Calculated properties

Al₂SiO₅ in the amorphous state, reaction Al-O + HF → Al-F + H-O of one molecule with one Al-O bond, at one 1.8 Å bond picked as typical, with the attacked Al bonded to 4 O, and the leaving O to 1 Si and 2 Al at angles of 92° and 138° to the bond, in the product
functional: r2SCAN+rVV10
remark: a learned potential made the glass
Al(attacked)–O(leaving) distance: 3.00 Å
Al(attacked)–F(molecule) distance: 1.72 Å
F(molecule)–H(transferred) distance: 3.39 Å
O(leaving)–H(transferred) distance: 1.00 Å